First-principles data

At the GW (G₀W₀@LDA) level, ordered In0.25Al0.75N in No. 156 (with the lattice vectors of GaAl3N4) shows a calculated smallest direct gap of 3.040 eV.

According to LDA, Al2GaInN4 in No. 166 (ε_[0001] = -1%, uniaxial) has a calculated smallest direct gap of 2.310 eV.

At the LDA level, α-NaFeO2-type HfN2Sr (under biaxial strain of +1% in the (0001) plane) (remark: doubtful: the gap is so narrow that the bands may be crossed or inverted) shows a calculated smallest direct gap of 0.658 eV.

At the DD-RSH-CAM+SOC level, F4Na2OSTe in No. 8 shows a calculated smallest direct gap of 5.976 eV.

At the DD-RSH-CAM level, Ag4HfTe3S in Cm shows a calculated smallest direct gap of 2.645 eV.

At the PBE0 level, CdSe4TeZn4 in No. 44 shows a calculated smallest direct gap of 2.293 eV.

At the HSE06 level, Al3As2In2Sb3 in No. 160 shows a calculated smallest direct gap of 0.259 eV.

According to HSE06, BGa3N2P2 in No. 115 has a calculated smallest direct gap of 1.091 eV.

Measurements on GeSe2 (P21/c) find a band gap of 2.5 eV (crystalline). According to HSE06, cristobalite-like GeSe2 in I-42d has a calculated smallest direct gap of 2.644 eV.

According to HSE06, PTaO4 in Cm has a calculated smallest direct gap of 3.520 eV.

According to r2SCAN+rVV10, ThSe2Cl2 in C2/m (+3% biaxial strain in the (001) plane, other dimensions held) has a calculated smallest direct gap of 1.412 eV.

According to TASK, smithsonite (CO3Zn) (under biaxial strain of -3% in the (11-20) plane) has a calculated smallest direct gap of 6.196 eV.